Calculated properties

We ran GGA-PBEsol on a neutral Ca vacancy in Ca6LaTe8 (I4/mmm) (30-atom cell) and found that its mean density of states in a window of roughly ±0.4 eV centred on E_F is 0.614 states/eV per atom. When a neutral Vac(Ir) center (site 3 of 3) in Ti₄Ir₃ (P-1, triclinic) (28-atom simulation cell) is calculated with LDA, the mean density of states in a window of roughly ±0.4 eV centred on E_F is 0.850 states/eV per atom. When a neutral Rh vacancy in RhAl3 (P42/mnm) (32-atom cell) is calculated with HSE, the mean density of states in a window of roughly ±0.4 eV centred on E_F is 0.181 states/eV per atom. We ran MVS on a neutral Zrᵢ center in LiZrMn₂Se₆ (P-3m1, trigonal) (30-atom simulation cell) and found that its mean density of states in a window of roughly ±0.4 eV centred on E_F is 0.360 states/eV per atom, its spin polarization near E_F is 75.16 %, its total magnetic moment per cell is 24.12 Bohr magnetons and its largest local spin magnetic moment μ_spin is 4.188 Bohr magnetons. When TiAu2 (I4/mmm) is calculated with r²SCAN+rVV10, the mean density of states in a window of roughly ±0.4 eV centred on E_F is 0.508 states/eV per atom, the spin polarization near E_F is 42.56 % and the largest local spin magnetic moment μ_spin is 0.480 Bohr magnetons. When a Si(Ga) center in Hf₃GaN₂ (P6₃/mmc, hexagonal) (with 25% silicon) is calculated with HSE12, the mean density of states in a window of roughly ±0.4 eV centred on E_F is 0.229 states/eV per atom. We ran N12 on a neutral Hᵢ center in LaAl₃Ge₂ (P6₃/mmc, hexagonal) (48-atom simulation cell) and found that its mean density of states in a window of roughly ±0.4 eV centred on E_F is 0.449 states/eV per atom. We ran GGA-PBEsol on a neutral Ti(Ni) center (site 1 of 4) in Ti₃MoNi₄Si₄ (Pm, monoclinic) (24-atom simulation cell) and found that its mean density of states in a window of roughly ±0.4 eV centred on E_F is 0.661 states/eV per atom. When Ni₁₀SnSiSe₄ (Cmmm, orthorhombic) is calculated with rev-vdW-DF2, the mean density of states in a window of roughly ±0.4 eV centred on E_F is 0.614 states/eV per atom and the ΔE_mix vs. I4/mmm Ni₅SnSe₂ and I4/mmm Ni₅SiSe₂ is 15.83 meV per atom. When a Sb(Bi) center in Cu₄Sn₃Bi (Pmm2, orthorhombic) (sublattice concentration 1/4) is calculated with r²SCAN+SOC, the mean density of states in a window of roughly ±0.4 eV centred on E_F is 0.348 states/eV per atom. We ran HSE on Sr₂MgAu₄Ge₃ (P-4m2, tetragonal) and found that its mean density of states in a window of roughly ±0.4 eV centred on E_F is 0.342 states/eV per atom. When Ti5NbRu6 (Immm) is calculated with HSE, the mean density of states in a window of roughly ±0.4 eV centred on E_F is 0.237 states/eV per atom. We ran LDA+SOC on FePt₄ (I4/m, tetragonal) and found that its mean density of states in a window of roughly ±0.4 eV centred on E_F is 1.181 states/eV per atom, its largest local spin magnetic moment μ_spin is 2.930 Bohr magnetons and its maximum on-site orbital magnetic moment (absolute value) is 0.033 Bohr magnetons. We ran r²SCAN on Ti₂Ta₂Pt₄Al₃Cu₅ (Fmm2, orthorhombic) and found that its mean density of states in a window of roughly ±0.4 eV centred on E_F is 0.467 states/eV per atom. We ran GGA-PBEsol on Ag₇Cu (P4/mmm, tetragonal) and found that its mean density of states in a window of roughly ±0.4 eV centred on E_F is 0.278 states/eV per atom. When a neutral Vac(Zn) center in LaPt₂Zn₄ (P4₂/mnm, tetragonal) (28-atom simulation cell) is calculated with HSE, the mean density of states in a window of roughly ±0.4 eV centred on E_F is 0.343 states/eV per atom.